Computed values

gaseous CuF(vtms)⁺ (doublet, rearranged, cation of: fluoro(vinyltrimethylsilane)copper) was studied in ωB97X-D3(BJ), where its energy of zero-point vibrations equals 4.284 eV. gaseous ZnMe(OSiH3)⁻ (doublet, anion of: methyl(siloxo)zinc) was studied in ωB97X-D3(BJ), where its energy of zero-point vibrations equals 1.699 eV.